Simulation summary

formula  space group  functional  result
monoclinic Rb2CaSn2S4  C2/m  r2SCAN+rVV10  hole effective mass along b 0.31 m_e; effective mass of holes at 2° to the a-axis 1.0 m_e; mh* (2° from c*) 17 m_e
triclinic C9H10N2S  P-1  r2SCAN+rVV10  hole effective mass mh* at 2° from [001] 4.8 m_e; effective mass of holes at 10° to the a-axis 16 m_e
hexagonal Y2CuAuO4  P-6m2  r2SCAN meta-GGA  basal-plane hole effective mass 2.4 m_e
monoclinic TmSbO4  P21/c  r2SCAN meta-GGA  hole effective mass at 19° from [101] 3.9 m_e; hole effective mass along b 4.6 m_e; hole effective mass at 20° from [10−1] 7.5 m_e
trigonal Zn4Ta2O9  P-3c1  r2SCAN meta-GGA  basal-plane hole effective mass 1.5 m_e; effective mass of holes in the c direction 2.0 m_e
monoclinic BaYCl5  C2/c  r2SCAN+rVV10  hole effective mass at 13° from [10−1] 2.7 m_e; hole effective mass at 16° from [101] 12 m_e; hole effective mass along b 12 m_e
NaTlOsCl6  C2  r2SCAN+rVV10  hole effective mass mh* at 7° from the (100) normal 2.3 m_e; hole effective mass mh* at 7° from [001] 7.2 m_e; hole effective mass along b 8.5 m_e
triclinic C7H12O4  P-1  r2SCAN+rVV10  hole effective mass at 17° from [110] 12 m_e; hole effective mass at 18° from [1−10] 32 m_e
paracelsian (BaAl2Si2O8)  -  r2SCAN meta-GGA  hole effective mass mh* at 10° from [001] 23 m_e; hole effective mass along b 34 m_e; hole effective mass mh* at 10° from the (100) normal 46 m_e
trigonal Bi4CdSe7  P-3m1  r2SCAN+rVV10  basal-plane hole effective mass 0.52 m_e; effective mass of holes in the c direction 0.56 m_e
trigonal LiSrScCl6  P-31c  r2SCAN+rVV10  basal-plane hole effective mass 16 m_e; effective mass of holes in the c direction 2.2 m_e
trigonal Li2CeBr6  P-31m  r2SCAN+rVV10  basal-plane hole effective mass 4.0 m_e; effective mass of holes in the c direction 2.0 m_e
monoclinic LiSr2TcO6  P21/c  r2SCAN meta-GGA  effective mass of holes at 6° to the a-axis 3.2 m_e; hole effective mass along b 3.4 m_e; mh* (6° from c*) 3.6 m_e
monoclinic Mg5(CO3)4(OH)2·4H2O  P21/c  r2SCAN+rVV10  hole effective mass along b 11 m_e; hole effective mass mh* at 5° from [001] 37 m_e
hexagonal RbY2InS4  P-6m2  r2SCAN+rVV10  basal-plane hole effective mass 2.0 m_e; effective mass of holes in the c direction 0.53 m_e
orthorhombic AuCrGeS3  Cmcm  r2SCAN meta-GGA  effective mass of holes in the c direction 1.5 m_e; hole effective mass along [100] 2.4 m_e; hole effective mass along b 3.3 m_e
monoclinic FrSbCl6  C2/c  r2SCAN+rVV10  mh* (19° from c*) 3.1 m_e; effective mass of holes at 19° to the a-axis 9.2 m_e; hole effective mass along b 11 m_e
rhombohedral SrThP2  R-3m  r2SCAN+rVV10  basal-plane hole effective mass 0.53 m_e; effective mass of holes in the c direction 0.89 m_e
monoclinic Li3RhNp2Se6  C2/m  r2SCAN meta-GGA  hole effective mass mh* at 17° from the (100) normal 1.4 m_e; hole effective mass along b 1.8 m_e; hole effective mass mh* at 17° from [001] 5.7 m_e
monoclinic C7H3N2O6Rb  C2/c  r2SCAN+rVV10  effective mass of holes in the c direction 15 m_e
Tl2PrScTe4  P2/m  r2SCAN+rVV10  mh* (2° from c*) 0.15 m_e; hole mass mh (⊥ to that direction) 0.25 m_e
orthorhombic Li4SnSe4  Pnma  r2SCAN meta-GGA  effective mass of holes in the c direction 0.47 m_e; hole effective mass along b 2.0 m_e; hole effective mass along [100] 2.3 m_e
Tl2CaSnO6  R3  r2SCAN meta-GGA  basal-plane hole effective mass 6.2 m_e; effective mass of holes in the c direction 5.3 m_e
monoclinic Cs2SrUSe4  P2/m  r2SCAN+rVV10  hole effective mass along b 0.70 m_e